Within PBEsol + spin-orbit coupling, Hf2Ag in #139 is found to have a (1/ρ)(dρ/dT) at 300 K of 0.35 % per K, an electrical resistivity at 77 K of 4.1 μΩ·cm, a resistivity of a 8 nm nanowire along the most favorable of the three axes at 300 K of 44 μΩ·cm, an electronic mean free path λ at T = 300 K weighted by contribution to the current of 11 nm, a Drude scattering time τ at 300 K of 19 fs and a carrier thermal conductivity at 300 K according to the Wiedemann–Franz law of 36 W/m-K.

Within PBEsol + spin-orbit coupling, AlB2-type TaB2 in P6/mmm is found to have a (1/ρ)(dρ/dT) at 300 K of 0.42 % per K, an electrical resistivity at 77 K of 1.4 μΩ·cm, a resistivity of a 8 nm nanowire along the most favorable of the three axes at 300 K of 17 μΩ·cm, an electronic mean free path λ at T = 300 K weighted by contribution to the current of 6.3 nm, a Drude scattering time τ at 300 K of 5.9 fs and a carrier thermal conductivity at 300 K according to the Wiedemann–Franz law of 70 W/m-K.

Sc3Ni2Ga in #123 was studied in DFT (r2SCAN), where its (1/ρ)(dρ/dT) at 300 K equals 0.35 % per K, its electrical resistivity at 77 K equals 4.4 μΩ·cm, its resistivity of a 8 nm nanowire along the most favorable of the three axes at 300 K equals 23 μΩ·cm, its electronic mean free path λ at T = 300 K weighted by contribution to the current equals 4.9 nm, its Drude scattering time τ at 300 K equals 8.8 fs and its carrier thermal conductivity at 300 K according to the Wiedemann–Franz law equals 32 W/m-K.

Within PBEsol + spin-orbit coupling, TaW in #11 is found to have a (1/ρ)(dρ/dT) at 300 K of 0.36 % per K, an electrical resistivity at 77 K of 1.1 μΩ·cm, a resistivity of a 8 nm nanowire along the most favorable of the three axes at 300 K of 15 μΩ·cm, an electronic mean free path λ at T = 300 K weighted by contribution to the current of 10 nm, a Drude scattering time τ at 300 K of 12 fs and a carrier thermal conductivity at 300 K according to the Wiedemann–Franz law of 97 W/m-K.

La3Pd2CuIn3 in #189 was studied in DFT (r2SCAN), where its (1/ρ)(dρ/dT) at 300 K equals 0.34 % per K, its electrical resistivity at 77 K equals 10 μΩ·cm, its resistivity of a 8 nm nanowire along the most favorable of the three axes at 300 K equals 32 μΩ·cm, its electronic mean free path λ at T = 300 K weighted by contribution to the current equals 4.6 nm, its Drude scattering time τ at 300 K equals 9.0 fs and its carrier thermal conductivity at 300 K according to the Wiedemann–Franz law equals 15 W/m-K.

Within DFT (r2SCAN), CaNiIn4 in #63 is found to have a (1/ρ)(dρ/dT) at 300 K of 0.35 % per K, an electrical resistivity at 77 K of 2.8 μΩ·cm, a resistivity of a 8 nm nanowire along the most favorable of the three axes at 300 K of 23 μΩ·cm, an electronic mean free path λ at T = 300 K weighted by contribution to the current of 12 nm, a Drude scattering time τ at 300 K of 14 fs and a carrier thermal conductivity at 300 K according to the Wiedemann–Franz law of 53 W/m-K.

Within DFT (r2SCAN), Y3AlC3 in #51 is found to have a (1/ρ)(dρ/dT) at 300 K of 0.42 % per K, an electrical resistivity at 77 K of 3.9 μΩ·cm, a resistivity of a 8 nm nanowire along the most favorable of the three axes at 300 K of 39 μΩ·cm, an electronic mean free path λ at T = 300 K weighted by contribution to the current of 7.7 nm, a Drude scattering time τ at 300 K of 14 fs and a carrier thermal conductivity at 300 K according to the Wiedemann–Franz law of 22 W/m-K.

Within DFT (r2SCAN), Heusler Ru2TiGa is found to have a (1/ρ)(dρ/dT) at 300 K of 0.37 % per K, an electrical resistivity at 77 K of 3.2 μΩ·cm, a resistivity of a 8 nm nanowire along the most favorable of the three axes at 300 K of 37 μΩ·cm, an electronic mean free path λ at T = 300 K weighted by contribution to the current of 4.1 nm, a Drude scattering time τ at 300 K of 9.1 fs and a carrier thermal conductivity at 300 K according to the Wiedemann–Franz law of 29 W/m-K.

SrPd4P2 in P42/mnm was studied in DFT (r2SCAN), where its (1/ρ)(dρ/dT) at 300 K equals 0.36 % per K, its electrical resistivity at 77 K equals 9.0 μΩ·cm, its resistivity of a 8 nm nanowire along the most favorable of the three axes at 300 K equals 45 μΩ·cm, its electronic mean free path λ at T = 300 K weighted by contribution to the current equals 3.9 nm, its Drude scattering time τ at 300 K equals 7.6 fs and its carrier thermal conductivity at 300 K according to the Wiedemann–Franz law equals 15 W/m-K.

Within DFT (r2SCAN), TaW7 in #229 is found to have a (1/ρ)(dρ/dT) at 300 K of 0.37 % per K, an electrical resistivity at 77 K of 0.58 μΩ·cm, a resistivity of a 8 nm nanowire along the most favorable of the three axes at 300 K of 19 μΩ·cm, an electronic mean free path λ at T = 300 K weighted by contribution to the current of 25 nm, a Drude scattering time τ at 300 K of 23 fs and a carrier thermal conductivity at 300 K according to the Wiedemann–Franz law of 170 W/m-K.

CaCuIn2 in #63 was studied in DFT (r2SCAN), where its (1/ρ)(dρ/dT) at 300 K equals 0.35 % per K, its electrical resistivity at 77 K equals 2.9 μΩ·cm, its resistivity of a 8 nm nanowire along the most favorable of the three axes at 300 K equals 31 μΩ·cm, its electronic mean free path λ at T = 300 K weighted by contribution to the current equals 14 nm, its Drude scattering time τ at 300 K equals 16 fs and its carrier thermal conductivity at 300 K according to the Wiedemann–Franz law equals 50 W/m-K.

Within DFT (r2SCAN), SmPd2Al3 in P6/mmm is found to have a (1/ρ)(dρ/dT) at 300 K of 0.36 % per K, an electrical resistivity at 77 K of 2.4 μΩ·cm, a resistivity of a 8 nm nanowire along the most favorable of the three axes at 300 K of 24 μΩ·cm, an electronic mean free path λ at T = 300 K weighted by contribution to the current of 10 nm, a Drude scattering time τ at 300 K of 11 fs and a carrier thermal conductivity at 300 K according to the Wiedemann–Franz law of 49 W/m-K.

Within DFT (r2SCAN), YbIn2 in #194 is found to have a (1/ρ)(dρ/dT) at 300 K of 0.34 % per K, an electrical resistivity at 77 K of 4.1 μΩ·cm, a resistivity of a 8 nm nanowire along the most favorable of the three axes at 300 K of 49 μΩ·cm, an electronic mean free path λ at T = 300 K weighted by contribution to the current of 24 nm, a Drude scattering time τ at 300 K of 43 fs and a carrier thermal conductivity at 300 K according to the Wiedemann–Franz law of 37 W/m-K.

Within DFT (r2SCAN), TaIrGa in P-62m is found to have a (1/ρ)(dρ/dT) at 300 K of 0.35 % per K, an electrical resistivity at 77 K of 11 μΩ·cm, a resistivity of a 8 nm nanowire along the most favorable of the three axes at 300 K of 47 μΩ·cm, an electronic mean free path λ at T = 300 K weighted by contribution to the current of 4.3 nm, a Drude scattering time τ at 300 K of 7.2 fs and a carrier thermal conductivity at 300 K according to the Wiedemann–Franz law of 11 W/m-K.

Within DFT (r2SCAN), Ti2GeN in #194 is found to have a (1/ρ)(dρ/dT) at 300 K of 0.42 % per K, an electrical resistivity at 77 K of 2.0 μΩ·cm, a resistivity of a 8 nm nanowire along the most favorable of the three axes at 300 K of 23 μΩ·cm, an electronic mean free path λ at T = 300 K weighted by contribution to the current of 5.7 nm, a Drude scattering time τ at 300 K of 9.4 fs and a carrier thermal conductivity at 300 K according to the Wiedemann–Franz law of 38 W/m-K.

Within DFT (r2SCAN), SrRhGa4 in #51 is found to have a (1/ρ)(dρ/dT) at 300 K of 0.35 % per K, an electrical resistivity at 77 K of 6.3 μΩ·cm, a resistivity of a 8 nm nanowire along the most favorable of the three axes at 300 K of 39 μΩ·cm, an electronic mean free path λ at T = 300 K weighted by contribution to the current of 7.2 nm, a Drude scattering time τ at 300 K of 9.3 fs and a carrier thermal conductivity at 300 K according to the Wiedemann–Franz law of 22 W/m-K.

MgRhIr2 in Imm2 was studied in DFT (r2SCAN), where its (1/ρ)(dρ/dT) at 300 K equals 0.36 % per K, its electrical resistivity at 77 K equals 1.7 μΩ·cm, its resistivity of a 8 nm nanowire along the most favorable of the three axes at 300 K equals 11 μΩ·cm, its electronic mean free path λ at T = 300 K weighted by contribution to the current equals 9.9 nm, its Drude scattering time τ at 300 K equals 14 fs and its carrier thermal conductivity at 300 K according to the Wiedemann–Franz law equals 66 W/m-K.

Within DFT (r2SCAN), CaPd5 in #191 is found to have a (1/ρ)(dρ/dT) at 300 K of 0.35 % per K, an electrical resistivity at 77 K of 4.1 μΩ·cm, a resistivity of a 8 nm nanowire along the most favorable of the three axes at 300 K of 23 μΩ·cm, an electronic mean free path λ at T = 300 K weighted by contribution to the current of 6.1 nm, a Drude scattering time τ at 300 K of 9.5 fs and a carrier thermal conductivity at 300 K according to the Wiedemann–Franz law of 36 W/m-K.

Within DFT (r2SCAN), Ti2ZnGa3 in #65 is found to have a (1/ρ)(dρ/dT) at 300 K of 0.38 % per K, an electrical resistivity at 77 K of 1.7 μΩ·cm, a resistivity of a 8 nm nanowire along the most favorable of the three axes at 300 K of 22 μΩ·cm, an electronic mean free path λ at T = 300 K weighted by contribution to the current of 9.4 nm, a Drude scattering time τ at 300 K of 16 fs and a carrier thermal conductivity at 300 K according to the Wiedemann–Franz law of 49 W/m-K.

Pd2As in #36 was studied in DFT (r2SCAN), where its (1/ρ)(dρ/dT) at 300 K equals 0.34 % per K, its electrical resistivity at 77 K equals 19 μΩ·cm, its resistivity of a 8 nm nanowire along the most favorable of the three axes at 300 K equals 110 μΩ·cm, its electronic mean free path λ at T = 300 K weighted by contribution to the current equals 3.2 nm, its Drude scattering time τ at 300 K equals 6.7 fs and its carrier thermal conductivity at 300 K according to the Wiedemann–Franz law equals 8.7 W/m-K.

Zr2Ni21B6 in Fm-3m was studied in DFT (r2SCAN), where its (1/ρ)(dρ/dT) at 300 K equals 0.40 % per K, its electrical resistivity at 77 K equals 3.1 μΩ·cm, its resistivity of a 8 nm nanowire along the most favorable of the three axes at 300 K equals 41 μΩ·cm, its electronic mean free path λ at T = 300 K weighted by contribution to the current equals 5.9 nm, its Drude scattering time τ at 300 K equals 18 fs and its carrier thermal conductivity at 300 K according to the Wiedemann–Franz law equals 27 W/m-K.

Within DFT (r2SCAN), PtSi2 in #58 is found to have a (1/ρ)(dρ/dT) at 300 K of 0.38 % per K, an electrical resistivity at 77 K of 3.8 μΩ·cm, a resistivity of a 8 nm nanowire along the most favorable of the three axes at 300 K of 27 μΩ·cm, an electronic mean free path λ at T = 300 K weighted by contribution to the current of 7.6 nm, a Drude scattering time τ at 300 K of 11 fs and a carrier thermal conductivity at 300 K according to the Wiedemann–Franz law of 27 W/m-K.

LaPd2In in P63/mmc was studied in DFT (r2SCAN), where its (1/ρ)(dρ/dT) at 300 K equals 0.34 % per K, its electrical resistivity at 77 K equals 4.3 μΩ·cm, its resistivity of a 8 nm nanowire along the most favorable of the three axes at 300 K equals 28 μΩ·cm, its electronic mean free path λ at T = 300 K weighted by contribution to the current equals 7.3 nm, its Drude scattering time τ at 300 K equals 11 fs and its carrier thermal conductivity at 300 K according to the Wiedemann–Franz law equals 37 W/m-K.

Ba2TaO4 in #139 was studied in DFT (r2SCAN), where its (1/ρ)(dρ/dT) at 300 K equals 0.43 % per K, its electrical resistivity at 77 K equals 3.7 μΩ·cm, its resistivity of a 8 nm nanowire along the most favorable of the three axes at 300 K equals 43 μΩ·cm, its electronic mean free path λ at T = 300 K weighted by contribution to the current equals 7.1 nm, its Drude scattering time τ at 300 K equals 12 fs and its carrier thermal conductivity at 300 K according to the Wiedemann–Franz law equals 21 W/m-K.

rock-salt TaC in #225 was studied in DFT (r2SCAN), where its (1/ρ)(dρ/dT) at 300 K equals 0.39 % per K, its electrical resistivity at 77 K equals 3.2 μΩ·cm, its resistivity of a 8 nm nanowire along the most favorable of the three axes at 300 K equals 24 μΩ·cm, its electronic mean free path λ at T = 300 K weighted by contribution to the current equals 3.7 nm, its Drude scattering time τ at 300 K equals 3.6 fs and its carrier thermal conductivity at 300 K according to the Wiedemann–Franz law equals 38 W/m-K.

CaZn5 in P6/mmm was studied in DFT (r2SCAN), where its (1/ρ)(dρ/dT) at 300 K equals 0.35 % per K, its electrical resistivity at 77 K equals 2.2 μΩ·cm, its resistivity of a 8 nm nanowire along the most favorable of the three axes at 300 K equals 17 μΩ·cm, its electronic mean free path λ at T = 300 K weighted by contribution to the current equals 11 nm, its Drude scattering time τ at 300 K equals 10 fs and its carrier thermal conductivity at 300 K according to the Wiedemann–Franz law equals 60 W/m-K.

Within DFT (r2SCAN), PdPt2Zn3 in #123 is found to have a (1/ρ)(dρ/dT) at 300 K of 0.35 % per K, an electrical resistivity at 77 K of 0.66 μΩ·cm, a resistivity of a 8 nm nanowire along the most favorable of the three axes at 300 K of 14 μΩ·cm, an electronic mean free path λ at T = 300 K weighted by contribution to the current of 35 nm, a Drude scattering time τ at 300 K of 26 fs and a carrier thermal conductivity at 300 K according to the Wiedemann–Franz law of 210 W/m-K.

Within DFT (r2SCAN), TaB in #63 is found to have a (1/ρ)(dρ/dT) at 300 K of 0.44 % per K, an electrical resistivity at 77 K of 0.90 μΩ·cm, a resistivity of a 8 nm nanowire along the most favorable of the three axes at 300 K of 23 μΩ·cm, an electronic mean free path λ at T = 300 K weighted by contribution to the current of 18 nm, a Drude scattering time τ at 300 K of 21 fs and a carrier thermal conductivity at 300 K according to the Wiedemann–Franz law of 81 W/m-K.

Within DFT (r2SCAN), Cu6ZnGe in #187 is found to have a (1/ρ)(dρ/dT) at 300 K of 0.36 % per K, an electrical resistivity at 77 K of 1.2 μΩ·cm, a resistivity of a 8 nm nanowire along the most favorable of the three axes at 300 K of 12 μΩ·cm, an electronic mean free path λ at T = 300 K weighted by contribution to the current of 14 nm, a Drude scattering time τ at 300 K of 14 fs and a carrier thermal conductivity at 300 K according to the Wiedemann–Franz law of 100 W/m-K.

Within DFT (r2SCAN), Sc4Ni3Rh in #47 is found to have a (1/ρ)(dρ/dT) at 300 K of 0.36 % per K, an electrical resistivity at 77 K of 1.6 μΩ·cm, a resistivity of a 8 nm nanowire along the most favorable of the three axes at 300 K of 18 μΩ·cm, an electronic mean free path λ at T = 300 K weighted by contribution to the current of 9.9 nm, a Drude scattering time τ at 300 K of 16 fs and a carrier thermal conductivity at 300 K according to the Wiedemann–Franz law of 78 W/m-K.

Within DFT (r2SCAN), TbGa3 in #194 is found to have a (1/ρ)(dρ/dT) at 300 K of 0.35 % per K, an electrical resistivity at 77 K of 3.4 μΩ·cm, a resistivity of a 8 nm nanowire along the most favorable of the three axes at 300 K of 17 μΩ·cm, an electronic mean free path λ at T = 300 K weighted by contribution to the current of 11 nm, a Drude scattering time τ at 300 K of 12 fs and a carrier thermal conductivity at 300 K according to the Wiedemann–Franz law of 37 W/m-K.

Within PBEsol + spin-orbit coupling, half-Heusler MgCuBi is found to have a (1/ρ)(dρ/dT) at 300 K of 0.35 % per K, an electrical resistivity at 77 K of 3.4 μΩ·cm, a resistivity of a 8 nm nanowire along the most favorable of the three axes at 300 K of 37 μΩ·cm, an electronic mean free path λ at T = 300 K weighted by contribution to the current of 19 nm, a Drude scattering time τ at 300 K of 25 fs and a carrier thermal conductivity at 300 K according to the Wiedemann–Franz law of 42 W/m-K.